formula	symmetry	case	method	remark	result
CoNiSi4	P4/mmm, No. 123	-	r2SCAN meta-GGA	doubtful	density of states within about 0.4 eV of the Fermi energy 0.193 states/eV per atom
VPt3	Pm-3m	Ta substituting for V, 1 in 8	r2SCAN meta-GGA	-	density of states within about 0.4 eV of the Fermi energy 0.761 states/eV per atom; spin polarization near the Fermi level 60.59 %; net spin magnetization integrated over the cell 10.35 μ_B; maximum site-projected spin moment 1.789 μ_B
Sn2GeTe6	-	2D sheet	DFT (PBE)	-	density of states within about 0.4 eV of the Fermi energy 0.587 states/eV per atom
Mn2FeCo5	I4/mmm	-	DFT (PBEsol)	-	density of states within about 0.4 eV of the Fermi energy 0.984 states/eV per atom; spin polarization near the Fermi level -17.49 %; maximum site-projected spin moment 2.778 μ_B; mixing enthalpy with respect to P4/mmm MnFe3 and P4/mmm MnCo3 -36.49 meV per atom